Formula & Symmetry & Case & Functional & Remark & Result \\
\hline
ordered Ge0.25Si0.75C & Cm & - & PBE & - & density of states N(E) averaged over approximately EF ± 0.2 eV 0.159 states/eV per atom \\
ZrSiC2 & R3m & neutral Si-on-Zr antisite, 28-atom cell & r2SCAN & - & average displacement of first-nearest-neighbor atoms away from the defect site -0.199 Å; max. displacement of host atoms 0.248 Å \\
zinc tin oxide ZnSnO3 & R32 & neutral tin vacancy (V_Sn), supercell size: 40 atoms, reference: pure elements & r2SCAN & - & formation energy E_f 10.58 eV \\
GeSb2Se4 & R3m & sheet, 1-layer-thick film & LAK & doubtful & IP 4.85 eV \\
Pu2C3-type La2C3 & - & neutral lanthanum vacancy (V_La), 40-site supercell, μ_La at the La-rich limit & PBE & - & formation energy E_f 1.92 eV \\
iron cobalt silicide FeCoSi4 & R-3m & - & LDA & doubtful: it includes the strain energy of another functional's geometry & formation enthalpy -0.52 eV per atom \\
La2ScInO6 & P21/c & (010) surface, 8.8 Å film & WC & - & IP 5.63 eV \\
scheelite-type ZrSiO4 & - & (001) slab, 8.0 Å thick layer & PBE & - & γ_surf 0.84 J m-2 \\
PtO & P42/mmc & (101) surface, 10.7 Å film & LDA & - & workfunction 6.00 eV \\
scandium indium yttrium nitride ScIn5Y2N8 & Pm & - & PBEsol & - & theoretical band gap Eg 0.86 eV \\
BiSbSe2I2 & P2_1/m & sheet, 1-layer-thick film & PBE+D3(BJ) & - & direction-averaged hole mass mh (harmonic mean) 1.150 m_e \\
MgZn3SSeTe2 & Pm & - & PET-OMat-S (machine-learned potential) & - & formation enthalpy -0.70 eV per atom \\
wurtzite ZnS & - & (10-10) slab, 16.7 Å thick layer & PBE & - & nearest-neighbor distance averaged over all atoms 2.321 Å; film thickness t from the outermost nuclear positions 14.76 Å; minimum distance between any two atoms 2.223 Å \\
niobium vanadium carbide Nb3VC2 & P3m1 & (11-20) slab, 4.6 Å thick layer & r2SCAN & - & workfunction 3.35 eV \\
Ni3FePd5Co3 & P31m & - & PET-OMat-S (machine-learned potential) & - & G_VRH 66.20 GPa; VRH Young's modulus 173.3 GPa; highest Γ-point phonon frequency of the simulation cell 251.9 1/cm; ΔE_mix vs. P-6m2 NiFe2Co and P-6m2 NiPd2Co -26.04 meV/atom \\
niobium tungsten titanium oxide NbWTi2O8 & Cm & - & PBEsol & doubtful: the cell isn't fully relaxed & formation enthalpy -2.66 eV per atom \\
L12 ScIr3 & Pm-3m & (111) surface, 9.0 Å film & PBEsol & - & nearest-neighbor distance averaged over all atoms 2.710 Å; film thickness t from the outermost nuclear positions 6.873 Å; minimum distance between any two atoms 2.700 Å \\
Fe2CoNi & P4/mmm & (110) surface, 6.2 Å film & PBE & - & net magnetization 2.06 μ_B/atom \\
indium gallium aluminum nitride In2GaAlN4 & Pm & - & HSE06@PBE & - & theoretical maximum gap around the Fermi energy 1.996 eV; theoretical energy of the lowest unoccupied state relative to the highest occupied state 1.996 eV \\
ordered Cd0.5Mg0.5Cl2 & C2/m & sheet, 5 ML & r²SCAN+D3(BJ)-ATM & - & cleavage energy 0.16 J m-2 \\
Ag2Li2Cl3Br & R3m & (11-20) slab, 9.5 Å thick layer & PBEsol & - & γ_surf 0.24 J m-2 \\
indium aluminum gallium oxide In2AlGaO6 & R3 & - & HSE06@PBE & - & theoretical band gap Eg 3.79 eV \\
sodium gadolinium oxide NaGdO2 & I4_1/amd & (001) slab, 10.6 Å thick layer & PBE & - & net magnetization 1.75 μ_B/atom \\
HfZrGe2O8 & C2 & neutral Ge vacancy (site 2 of 2), 24-atom cell & PBE & - & net spin magnetization integrated over the cell 4 μB; maximum spin magnetic moment on a single atom 0.823 μB \\